First-principles data

Compound & Space group & System & Method & Remark & Result \\
\hline
interstitial H in amorphous In-Sn-Zn oxide (In:Sn:Zn = 1:1:1) & - & 150-atom sample no. 4, Fermi level at the conduction band minimum, against ½H2 & r2SCAN & a learned potential made the glass; not checked against measurements & min. E_f over sites (charge state +1) -1.58 eV; energy of formation at the most favourable site (charge -1, only the hydride included at -1) 1.30 eV \\
IrSi & Pnma & vacancy-mediated migration of Na, substitutional on the Si site, paired with a Si vacancy, b < a < c setting, chemical potentials limited by the elemental phases or spontaneous vacancy formation, competing compounds neglected & r2SCAN & this method missed its lab check; may not be converged with the cell's size; an upper bound; diffusion in real samples may be far faster & activation energy of diffusion with equilibrium vacancies, Ir-rich 2.87 eV; activation energy of diffusion with equilibrium vacancies, Si-rich 4.33 eV \\
short-circuited metal-insulator-metal stack (metal: Mo(110), insulator: wurtzite Al₀.₆₇Sc₀.₃₃N(0001)) & - & 8 cation planes thick, ordered alloy with zigzag chains of the rarer cation, bcc Mo strained to fit the film, abrupt single-domain model, with 1/3 N removed and 1/3 O added for each outermost cation at its top interface, polarized away from the top interface & PBEsol on r²SCAN+rVV10 geometries & not checked against measurements & n-type Schottky barrier shift at the top interface with respect to the stoichiometric case 0.00 eV \\
a bilayer of SnSSe (S-Sn-Se from the bottom) on HfSe2 midway between AbC AcB and AbC BaC stacking & - & sites lettered from the bottom, anions in capitals, strained to a common lattice & optB86b-vdW & not checked against measurements; rough, as the gap is nearly or fully closed & dipole potential step (upper vacuum relative to lower vacuum) 268.2 mV \\
hydroxylated (0001) surface of wurtzite ZnO with 5.6 bridging OH groups per nm² & - & adsorbed product of the step O-H* + SiH3(NiPr2) → O-SiH3* + HNiPr2, areal coverage of 0.92 per square nanometer & r²SCAN on r²SCAN+rVV10 geometries & the slab has an unscreened polarization field; the product may have lower forms & E_vac(with adsorbate) − E_vac(without adsorbate) 0.62 eV \\
the reaction H2* → 2 H* on Rh(111) precovered with 7.9 NH per nm² & - & 1.01 nm² cell & r²SCAN+rVV10//rev-vdW-DF2 & the same calculation in rev-vdW-DF2 missed its lab check on clean surfaces' barriers; the layer rearranges into a higher form than its reference, and a lower one may exist; the slab's lower magnetic state isn't used; it binds differently on the clean surface & transition-state destabilisation relative to the clean surface, both energies referenced to the gas (positive = less stable) 0.68 eV \\
otherwise H-terminated Si(110) & - & reaction SiHCl3(g) → SiCl3* + H* (dissociative adsorption) at two top atoms that face each other across a trough (bare Si and bare Si), 1.25 nm² simulation cell & r²SCAN+rVV10 & - & transition-state interatomic distance of the Si–Si bond made in the reaction 3.45 Å; transition-state interatomic distance of the H–Si bond made in the reaction 1.95 Å; TS bond length of the Si–H bond that is cleaved 1.58 Å; lower bound on ν_imag at the transition state 620 cm^-1 \\
LaF3(0001) & - & ligand transfer F* + AlCl2(CH3) → Cl* + AlFCl(CH3), which hands Cl to a top La atom (originally bonded to 9 F), 1.33 nm² cell & ωB97M-V//r²SCAN+rVV10 & not checked against measurements; other bonds change too & net reaction energy including product desorption, relative to the separated reactants -0.40 eV; energy change from the separated reactants to the products as adsorbed, desorption not included -2.77 eV; product desorption energy 2.37 eV \\
monoclinic HfO₂ & - & N–Ta complex (NO–TaHf), 3-fold Hf-coordinated O site, mean distance 2.08 Å, total magnetic moment 0 μB for q = +2 and 1 μB for q = +1 & DD-r²SCAN & one charge is never the lowest (negative U); a lower electronic state was found; the host also self-traps holes; such values missed their lab check & optical ionization energy (vertical) for hole detrapping from charge +2 5.63 eV \\
the reaction Ir(C2H4)2(Cp)* → Ir(cyclo[CCHCHCHCH])(C2H4)2* + H* on Al/Ir-terminated IrAl(110) & - & - & harmonic transition-state theory on r²SCAN+rVV10//rev-vdW-DF2 & the same calculation in rev-vdW-DF2 missed its lab check on barriers; an adsorbate's ring lies on the surface, and has nearly left its metal & lg(k_rev/s⁻¹) at 300 °C, site-normalised, unit coverages -7.6 \\
Si₂H₆* + Cl* → SiH₃SiH₂* + HCl* step on Si-terminated Mo₃Si(110) bearing a Cl precoverage of 8.9 atoms per nm² & - & periodic surface cell of 1.35 square nanometres & RPBE//rev-vdW-DF2 & not checked against measurements; an adsorbed state may be short-lived; the layer rearranges into a higher form than its reference, and a lower one may exist & ΔE_rxn (species adsorbed separately) 0.74 eV \\
α-quartz GeO2 & P3121 & Hf on Ge's site, charge +1, spin 1/2, about C1 symmetry, nucleus: O with 1 Ge at 1.74 Å and 1 Hf at 1.90 Å, 3.05 Å from the atom with the most spin & r²SCAN on HSE06 geometries & - & ¹⁷O quadrupolar coupling constant CQ -4.01 MHz; atomic spin population (Voronoi partitioning) 0.081 electrons \\
excess Ca atom in non-crystalline La₂Si₂O₇ & - & lowest-energy site per supercell, averaged over supercells & r2SCAN & not checked against measurements; a learned potential made the glass; a charge between them is left out, as it didn't stay on the guest & (2+/0) thermodynamic transition level above the valence band edge 4.08 eV \\
β-Si₃N₄(0001) surface with 6.0 NH₂ and 6.0 NH groups per nm² & - & Cl atom (bonded to Ta) of intact adsorbed TaCl5, areal coverage of 0.67 per square nanometer & r²SCAN ΔSCF on r²SCAN+rVV10 geometries & not checked against measurements; a bond of the surface opens & ΔBE Cl 2p3/2 vs. gaseous TaCl₅ reference averaged over 5 Cl atoms bonded to Ta -4.53 eV; Cl 2p3/2 initial-state CLS relative to the Cl bonded to Ta in the free TaCl₅ molecule, mean of 5 such atoms -3.51 eV; final-state part of the Cl 2p3/2 XPS binding-energy shift relative to Cl bonded to Ta in isolated TaCl₅, mean over 5 such atoms -1.02 eV \\
amorphous InGaZnO_x (In/Ga/Zn molar ratio 2/3/1) & - & In atom (bonded to 5 O; 3.95 Å from the defect) at an O vacancy (charge 0; the missing O was bonded to 1 In and 2 Ga; nearest metals Ga at 1.7 Å, Ga at 1.8 Å, In at 2.6 Å, In at 3.2 Å and Zn at 3.5 Å) & LAK on r²SCAN geometries & such values missed their lab check, which had only other elements; a learned potential made the glass & ¹¹⁵In C_Q -246 MHz \\
amorphous InGaZnO_x (In/Ga/Zn molar ratio 3/2/1) & - & O atom (bonded to 3 In; 2.94 Å from the defect) at an O vacancy holding two H (charge +2; as one H on metal and a hydroxyl; the missing O was bonded to 2 In and 2 Ga; nearest metals Ga at 1.7 Å, In at 2.3 Å, In at 2.4 Å, Ga at 2.6 Å and In at 3.5 Å) & LAK on r²SCAN geometries & such values missed their lab check; a learned potential made the glass & C_Q(¹⁷O) 5.37 MHz \\
Ga₂O₃ with an amorphous structure & - & O atom (bonded to 3 Ga at 1.84 to 1.94 Å) (the 3rd highest in coupling of 3 such), pristine structure from quench run 5 & LAK on r²SCAN geometries & such values missed their lab check; a learned potential made the glass & C_Q(¹⁷O) -4.55 MHz \\
amorphous InGaZnO_x (In/Ga/Zn molar ratio 1/1/2) & - & Zn atom (bonded to 4 O; 3.31 Å from the defect) at an O vacancy with one H 3.1 Å away (charge -1; as H on metal; the missing O was bonded to 1 In, 1 Ga and 2 Zn; the metals nearest to the vacant site are In at 1.7 Å, In at 2.1 Å, Zn at 2.2 Å, Ga at 2.7 Å and Zn at 3.2 Å) & HSE06 on r²SCAN geometries & such values missed their lab check; a learned potential made the glass; metals trap two of the electrons, and in HSE06 such forms are almost never as stable as charge +1; includes a lasting rearrangement of the glass & C_Q(⁶⁷Zn) 18.2 MHz \\
bare AlN(101̄0) surface & - & ordered monolayer of the amine C10H6F17N (R-NH2 → RNH2*, R = 1H,1H,2H,2H-perfluorodecyl), areal density 2.16 nm⁻², 1-molecule supercell & rev-vdW-DF2 & protons moved, so the layer isn't quite the equation's product & N_gauche in the tails 1 per cell; average number of bonds to the surface 2 per molecule; bond length between the molecule's anchoring N atom and the substrate Al 1.86 Å; bond length between the molecule's anchoring F atom and the substrate Al 2.06 Å \\
wz-ZnS with a cation-site Cd concentration of 33.3% & - & stress-free, single Zn₃₂Cd₁₆S₄₈ special quasirandom structure, lowest-barrier path found without constraints for polarization reversal in 48 formula units & PBEsol & not checked against measurements & barrier height for polarization switching 73.7 meV per formula unit \\
α-cristobalite SiO2(101) with 4.9 single silanols per nm² & - & C atom (in C7H11HfO2; bonded to 3 H and C) of the adsorbed product of the step O-Hf(MeCp)2(OMe)* + H2O → O-Hf(MeCp)(OH)(OMe)* + MeCpH (earlier: Hf(MeCp)2Me(OMe) binds at O-H and loses Me as CH4), coverage 0.61 per nm² & r²SCAN ΔSCF on r²SCAN+rVV10 geometries & not checked against measurements; the product may have lower forms & core-level C 1s binding-energy shift (relative to C bonded to 3 H and C in gaseous Hf(MeCp)2Me(OMe)) 0.16 eV \\
Ti₂CN & I4₁/amd & vacancy-mediated migration of Zr, alloy with ordered site occupancy, diffusing atom at a Ti lattice site, forming a pair with a missing Ti atom & r2SCAN & this method missed its lab check; diffusion in real samples may be far faster & equilibrium-vacancy diffusion activation energy with μ_Ti set to bulk Ti 10.17 eV \\
ZrC & Fm3̄m & Co-for-Zr substitution (CoZr) & RPBE on r²SCAN geometries & not checked against measurements & defect formation energy of dissolved Co, chemical potentials fixed by bulk Co and bulk Zr 5.43 eV \\
reaction Ti(CH₃)* + H* → Ti* + CH₄* on Si/Ti-terminated Ti₅Si₃(0001) & - & - & rev-vdW-DF2 & this method puts whole depositions too far uphill; the program warned about an electronic state & ΔE_rxn (species adsorbed separately) 1.31 eV \\